[HSE06] Tl2LiTiCl6 (P-3m1), on the lattice of K2LiTiCl6: magnetic moment per atom = 0.1 μB per atom
[PBEsol] Ni4Pt5Rh (P4/mmm): formation energy from the elements = -0.1 eV per atom
[r2SCAN] LiAg2 (Fd-3m): wavenumber of the lowest-lying optical phonon at the Brillouin zone centre (negative if imaginary) = 29.87 cm^-1
[r2SCAN] Pt7Ni5 (Pmm2), -1% biaxial strain in the (010) plane: magnetic moment per atom = 0.5 μB per atom